First-principles data

* Pd at the Σ5 (001) twist grain boundary in bcc Mo, one solute atom per 0.99 nm²: GGA-PBEsol (remark: the same calculation in r2SCAN missed its lab check) segregation energy at the most stable site, relative to a substitutional site in bulk Mo (negative = favorable segregation) -1.17 eV
* Hf at the coincidence interface of Mo(110) with Ti-terminated TiN(111), substituting on the most open Mo site, one solute atom per 0.98 nm², matched at 14:13 surface cells, rotated by 0.8°, TiN strained by 0.2% and -2.7%: r²SCAN (remark: not checked against measurements; an idealized interface, with no sites tried inside the TiN) solute segregation energy, referenced to a substitutional site in bulk Mo (negative values favour segregation) 0.19 eV